Computed values

AlGa5Se5S, two-dimensional crystal | PW91 | computed energy band gap 2.32 eV
MgZnO2 (Cm), neutral point defect Va_Mg (site 1 of 2), 36-atom cell | PBEsol | total spin magnetic moment of the cell 2 μB | largest on-site spin moment 0.282 μB
TaNbO5 (P2_1/m), neutral point defect Va_Ta, 28-atom cell, from the pure elements | PBE | ΔEf 13.28 eV
TiV3O8 (Immm) | PBEsol | DOS near EF (about ±0.4 eV) 0.480 states/eV per atom | spin polarisation in the vicinity of the Fermi level 88.16 % | largest on-site spin moment 1.001 μB
4H-ZnS (P63mc), In substituting for Zn (site 1 of 2), 1 in 16 | r2SCAN+rVV10 (remark: doubtful: it includes the strain energy of another functional's geometry) | substitution energy E_sub 2.17 eV
NbMoSe4 (P-6m2), As substituting for Se (next to 3 Nb), 1 in 16 | PBE+D3(BJ) | a-axis lattice constant 3.343 Å | length of lattice vector c 12.56 Å | average distance from the dopant site to its 3 nearest neighbors 2.591 Å | per-atom volume change ΔV/V0 -0.792 %
LiIr3 (100) (Imm2), 8.0 Å film | optB88-vdW (remark: doubtful: it includes the strain energy of another functional's geometry) | surface energy γ 2.97 J/m²
YGaScInN4 (Pmm2) | PBE | mass density 6.316 g/cc | average nearest-neighbor distance ⟨dNN⟩ 2.235 Å | a-axis lattice constant 3.255 Å | lattice parameter b 4.720 Å | length of lattice vector c 6.407 Å | average distance from Y to its 6 nearest neighbors 2.376 Å